Simulation summary

Cd5STe4 (I4/mmm, tetragonal) / vdW-DF-C09 / enthalpy of formation: -0.31 eV/atom